Simulation summary

With r2SCAN+U, we obtain for monoclinic rubidium iron pyrophosphate (space group P2₁/c) a net magnetic moment μ of 0.00 Bohr magnetons per atom.
Calculations on hexagonal NbNaS₂ (space group P6₃/mmc) with hybrid DFT (HSE06) yield a calculated E_g of 1.12 eV.
Calculations on orthorhombic Sc₂Se₂S (space group Fddd) (light: lamp, lifetime: 1, gap: HSE06, bands: semilocal) with a photovoltaic cell's simulation (drift-diffusion, with HSE06's gap and AMSET on r2SCAN's bands) yield a power conversion efficiency under lamp illumination of 2.29 %, an open-circuit voltage under lamp illumination of 0.35 V, an I_sc per watt of incident lamp light of 107 mA/W and a fill factor (FF) under the lamp of 62 %.
With DFT (r2SCAN), we obtain for a (101) slab of tetragonal Rh₅FeSc₂B₂ (space group P4/mbm) a vacuum work function of 3.74 eV.
Calculations on Ca2AlVO5 (space group Ima2) with DFT (r2SCAN) yield a maximum magnetic moment on an individual atom of 1.40 Bohr magnetons, a magnetisation μ_0M of 0.00 T and a FM stabilisation energy against the most favourable competing order of -24 meV per magnetic atom.
With DFT (r2SCAN), we obtain for Zr9Re4O3 (space group P63/mmc) a compression modulus of 187 GPa.
With r2SCAN+DMFT at 600 K with a fixed double counting, we obtain for orthorhombic Co₂FeY₂ (space group Cmce) (double counting: fixed, bands: r2scan, kelvin: 600) a magnetic-ion contribution to the states at the poorer edge of the DMFT gap (0 if there is no gap or a wide band sets it) of 0.00 % and a mean long-time local moment on iron in dynamical mean-field theory of 1.39 Bohr magnetons.
With derived from the RPA on the spins' coupling (on r2SCAN+U's orbitals), we obtain for wolframite-type NiMoO4 (space group P2/c) a magnitude of the RPA energy difference between FM and the most stable non-FM spin configuration of 10 meV per magnetic atom.
Calculations on rhombohedral Pd₃Te₈ (space group R-3) with the RPA on formation and cohesion (on r2SCAN's orbitals) yield a cohesive energy in the random-phase approximation of 2.82 eV/atom and a formation energy from exact exchange plus RPA correlation (EXX+RPA) of -0.23 eV/atom.
With r2SCAN+rVV10, we obtain for NaCl-type lanthanum antimonide (ISPIN = 1) a ρ_calc of 6.20 g/cc, a cohesion energy of 5.01 eV/atom and a density of states at the Fermi level of 0.071 per eV per atom. In the lab, LaSb (Fm-3m) shows a cohesive energy of 913 kJ/mol (heats of formation).
With r2SCAN+rVV10, we obtain for cyclododecasulfur (sulfur) a net magnetic moment μ of 0.00 Bohr magnetons per atom.
Calculations on rhombohedral ZrAg₂TeO₆ (space group R3) with hybrid DFT (HSE06) yield a calculated E_g of 2.43 eV.